Crystal & Space group & Case & Functional & Remark & Result \\
\hline
cubic RhPdIn$_2$ & Fm$\bar{3}$m, cubic & - & r2SCAN & doubtful & density of states within about 0.4 eV of the Fermi energy 0.520 states/eV per atom \\
tetragonal Ru$_4$NiPt$_3$Al$_8$ & I4/mmm, tetragonal & - & AM05 & - & density of states within about 0.4 eV of the Fermi energy 0.220 states/eV per atom \\
trigonal Zr$_4$S$_5$Se$_2$Te & P3m1, trigonal & under 4 GPa & LDA & doubtful: the average over energy may be far from the value at the Fermi level itself, and can even change the other way & density of states within about 0.4 eV of the Fermi energy 0.473 states/eV per atom \\
rhombohedral As$_8$Te$_3$ & R$\bar{3}$m, rhombohedral & under 1 GPa & v2-sregTM & doubtful: the k-mesh, or the interpolation on it, may be too coarse & density of states within about 0.4 eV of the Fermi energy 0.205 states/eV per atom \\
VGe2 & Pnma & - & HSE12 & - & density of states within about 0.4 eV of the Fermi energy 0.408 states/eV per atom \\
Ni5Al6 & Immm & +1% biaxial strain in the (001) plane & PBEsol & - & density of states within about 0.4 eV of the Fermi energy 0.403 states/eV per atom; total energy per atom referenced to zero strain 2.385 meV atom⁻¹; avg. in-plane stress (+ = tension) 3.023 GPa \\
orthorhombic Fe$_5$Co$_6$In & Immm, orthorhombic & - & r2SCAN & - & density of states within about 0.4 eV of the Fermi energy 0.264 states/eV per atom; spin polarisation in the vicinity of the Fermi level 9.39 %; highest spin moment of any atom 3.112 μ_B \\
orthorhombic MnFeSn & Pnma, orthorhombic & - & HSE06 & - & density of states within about 0.4 eV of the Fermi energy 0.315 states/eV per atom; spin polarisation in the vicinity of the Fermi level -21.67 %; highest spin moment of any atom 3.812 μ_B \\
tetragonal YRu$_4$Si$_6$ & I$\bar{4}$2m, tetragonal & - & r2SCAN & - & density of states within about 0.4 eV of the Fermi energy 0.354 states/eV per atom \\
orthorhombic Ta2WVS8 & Imm2, orthorhombic & under 1.5 GPa pressure & TM & - & density of states within about 0.4 eV of the Fermi energy 0.539 states/eV per atom \\
triclinic C$_8$H$_6$N$_2$O$_2$Te$_4$ & P$\bar{1}$, triclinic & under 8 GPa & r2SCAN+D3(BJ) & - & density of states within about 0.4 eV of the Fermi energy 0.044 states/eV per atom \\
rhombohedral ordered SnTe$_{0.25}$S$_{1.75}$ & R3m, rhombohedral & at the lattice parameters of Mo$_4$TeS$_7$ & rev-vdW-DF2 & - & density of states within about 0.4 eV of the Fermi energy 0.394 states/eV per atom \\
hexagonal Zr$_2$RuSi$_3$ & P6$_3$/mmc, hexagonal & - & r2SCAN & - & density of states within about 0.4 eV of the Fermi energy 0.535 states/eV per atom \\
orthorhombic ScCrB$_4$ & Cmmm, orthorhombic & - & LDA & - & density of states within about 0.4 eV of the Fermi energy 0.250 states/eV per atom \\
orthorhombic HfZrTi$_6$N$_8$ & Fmmm, orthorhombic & shear strain of +1.5% between the [100] and [010] directions & PBEsol & - & density of states within about 0.4 eV of the Fermi energy 0.394 states/eV per atom; total energy per atom referenced to zero strain 1.092 meV atom⁻¹; stress in shear 2.372 GPa \\
VTe5 & Cmcm & - & PBEsol+SOC & - & density of states within about 0.4 eV of the Fermi energy 0.412 states/eV per atom; highest spin moment of any atom 1.218 μ_B; maximum absolute site-resolved orbital moment m$_{orb}$ 0.003 μ_B \\
trigonal Ti$_3$W$_3$Al$_2$C$_4$ & P3m1, trigonal & - & LDA & - & density of states within about 0.4 eV of the Fermi energy 0.371 states/eV per atom \\
rhombohedral Sr$_2$CaLaNi$_8$ & R3m, rhombohedral & - & r2SCAN & - & density of states within about 0.4 eV of the Fermi energy 0.731 states/eV per atom \\
orthorhombic Y$_4$AsSb$_2$Se & Imma, orthorhombic & ordering with Imma symmetry, 62% of pairs unlike & HSE06 & - & density of states within about 0.4 eV of the Fermi energy 0.221 states/eV per atom \\
monoclinic Ti$_2$TaNbCo$_4$Al$_4$ & Cm, monoclinic & (001) in-plane biaxial strain of +3% & optB88-vdW & - & density of states within about 0.4 eV of the Fermi energy 0.830 states/eV per atom \\
hexagonal MgSiB$_4$ & P6/mmm, hexagonal & - & r2SCAN & - & density of states within about 0.4 eV of the Fermi energy 0.146 states/eV per atom \\
monoclinic C$_4$MnNTe$_5$ & C2/c, monoclinic & - & LDA+U & - & density of states within about 0.4 eV of the Fermi energy 0.434 states/eV per atom; spin polarisation in the vicinity of the Fermi level 11.64 %; highest spin moment of any atom 2.391 μ_B \\
orthorhombic NbCu$_2$CoAl$_2$ & Pmma, orthorhombic & under uniaxial strain of +2% in the [010] direction & PBEsol & - & density of states within about 0.4 eV of the Fermi energy 0.584 states/eV per atom; total energy per atom referenced to zero strain 1.195 meV atom⁻¹; longitudinal stress in uniaxial tension (+) or compression (−) 1.510 GPa \\
monoclinic Hf$_5$ZrC$_4$N$_2$ & C2/m, monoclinic & - & BEEF-vdW & - & density of states within about 0.4 eV of the Fermi energy 0.168 states/eV per atom \\